## Sr2HgGe (P4/mmm), P4/mmm order with 67% unlike pairs
LDA (VWN) results
remark: doubtful: it includes the strain energy of another functional's geometry
energy relative to the Fm-3m ordering: 41.05 meV per atom

## cubic GaMgNi2 (No. 221)
optB86b-vdW results
remark: doubtful: it includes the strain energy of another functional's geometry
energy relative to the Fm-3m ordering: 8.704 meV per atom

## tetragonal AlIr2Zn (No. 131)
LDA results
remark: doubtful: it includes the strain energy of another functional's geometry
energy relative to the Fm-3m ordering: 2.962 meV per atom

## cubic Ag2GdIn (No. 221)
r2SCAN results
remark: doubtful: it includes the strain energy of another functional's geometry
energy relative to the Fm-3m ordering: 160.3 meV per atom

## tetragonal AgF6Hf (No. 123), P4/mmm-ordered, unlike-pair fraction 33%
LDA results
remark: doubtful: it includes the strain energy of another functional's geometry
energy relative to the Fm-3m ordering: 110.4 meV per atom

## cubic HgSnSr2 (No. 221)
B3PW91 results
remark: doubtful: it includes the strain energy of another functional's geometry
energy relative to the Fm-3m ordering: 33.44 meV per atom

## tetragonal Bi2HgSn (No. 123)
r2SCAN+SOC results
remark: doubtful: it includes the strain energy of another functional's geometry
energy relative to the Fm-3m ordering: -1.946 meV per atom

## tetragonal Cs2I6LiLu (No. 123), P4/mmm-ordered, unlike-pair fraction 67%
r2SCAN results
energy relative to the Fm-3m ordering: 28.90 meV per atom

## Ti2MnFe (P4/mmm), P4/mmm order with 67% unlike pairs
LDA results
remark: doubtful
energy relative to the Fm-3m ordering: -2.264 meV per atom

## tetragonal TaTiW2 (No. 131)
HSE06 results
remark: doubtful: it includes the strain energy of another functional's geometry
energy relative to the Fm-3m ordering: 11.14 meV per atom

## RhPdIn2 (Pm-3m)
mBEEF results
remark: doubtful: it includes the strain energy of another functional's geometry
energy relative to the Fm-3m ordering: -13.25 meV per atom

## tetragonal Ba2BiInO6 (No. 123), P4/mmm-ordered, unlike-pair fraction 33%
r2SCAN results
energy relative to the Fm-3m ordering: 29.76 meV per atom

## tetragonal CuPt6Sb (No. 123), P4/mmm-ordered, unlike-pair fraction 33%
HSEsol results
remark: doubtful: it includes the strain energy of another functional's geometry
energy relative to the Fm-3m ordering: 8.480 meV per atom

## tetragonal Na2O6RuSc (No. 123), P4/mmm-ordered, unlike-pair fraction 33%
rev-vdW-DF2 results
remark: doubtful: it includes the strain energy of another functional's geometry
energy relative to the Fm-3m ordering: 146.9 meV per atom

## Ni6SiGe (P4/mmm), P4/mmm order with 67% unlike pairs
mBEEF results
remark: doubtful: it includes the strain energy of another functional's geometry
energy relative to the Fm-3m ordering: -4.918 meV per atom

## Sr2AlNbO6 (P4/mmm), P4/mmm order with 67% unlike pairs
r2SCANh results
remark: doubtful: it includes the strain energy of another functional's geometry
energy relative to the Fm-3m ordering: 49.37 meV per atom